First-principles data

4H-SiC [P63mc], Ir on Si's site, 4H polytype, charge -2, spin 3/2, on the hexagonal site of Si, about C3v symmetry; r2SCAN on HSE06 geometries; summed spin population Σρ(C) 1.16 electrons; summed spin population Σρ(Ir) 1.21 electrons; summed spin population Σρ(Si) 0.63 electrons